Calculated properties

compound & system & functional & remark & result \\
\hline
bare Ru(0001) slab & reaction Ir(MeCp)(chd) → C12H14Ir* + H* (by C-H scission; Ir(MeCp)(chd) = (1,3-cyclohexadiene)(methylcyclopentadienyl)iridium), lateral cell area 1.01 nm², under 10 Pa of gas & transition-state theory on rev-vdW-DF2//r²SCAN+rVV10 & this method missed its lab check on sticking probabilities; a higher saddle may lie on the way; crowded by its periodic images; the adsorbed molecule has a nearly broken bond; with estimated vibrations & Arrhenius activation energy Ea with the adsorbed state as initial state, T = 250 °C 1.02 eV; log10 of the rate constant from the adsorbed state in s⁻¹ at 250 °C 4.5 \\
clean (100)-oriented TiN surface & reaction Mo(CO)6 → Mo(CO)5* + CO* at a full inhibitor layer of 1,2,4-triazole (bound by triazole → C2H2N3* + ½ H2; 5.6 per nm²), in-plane cell area 1.78 nm² & r²SCAN+rVV10 & not checked against measurements; from a constrained structure, not a true saddle; its electronic state is in doubt & saddle-point energy relative to the isolated reactants 3.77 eV; energy barrier with respect to the adsorbed state 4.44 eV; inhibitor-induced shift in transition-state energy (inhibited minus uninhibited surface, each at its best site) 4.85 eV \\
a-HfO2 (6.7 OH/nm²) & reaction C8H17S* + H* → OctSH at a full inhibitor layer of 1-octanethiol (bound by OctSH + OH* → C8H17S* + H2O; 4.2 per nm²), in-plane cell area 1.19 nm² & HSE06-D3(BJ)//r²SCAN+rVV10 & r2SCAN+rVV10 missed its lab check on layers' densities and losses; one patch of a glass that a learned potential made & Ea 0.64 eV; energy of reaction to the adsorbed products -0.20 eV; ΔE_rxn (separated products) 1.23 eV; ΔE_des (gaseous product) 1.44 eV \\
bare Cu(100) slab & tricarbonyl(trimethylenemethane)ruthenium adsorbed on a full inhibitor layer of aniline (bound by aniline → C6H6N* + ½ H2; 3.9 per nm²), less one molecule per cell,, in-plane cell area 1.01 nm² & transition-state theory on optB88-vdW//r²SCAN+rVV10 & not checked against measurements; with estimated vibrations & Arrhenius activation energy Ea,des for desorption of the intact molecule, T = 250 °C 0.72 eV; lg(k_des/s⁻¹), molecular desorption, T = 150 °C 9.0; lg(k_des/s⁻¹), molecular desorption, T = 250 °C 10.7; lg(k_des/s⁻¹), molecular desorption, T = 350 °C 11.7 \\